Formula	Symmetry	System	Method	Result
trigonal RuCd2C6N6	P-31m	phosphorus substituting for nitrogen, site fraction 1/18	HSE06	a-axis length 6.493 Å; unit-cell edge length c 6.576 Å; average nearest-neighbor distance at the doped site 1.594 Å; relative change in volume per atom 2.466 %
Sc4CuC2Sb	P-6m2	neutral Sc vacancy (site 2 of 2), 32-atom cell, from the pure elements	MACE-MPA-0 (machine-learned potential)	E_f 3.51 eV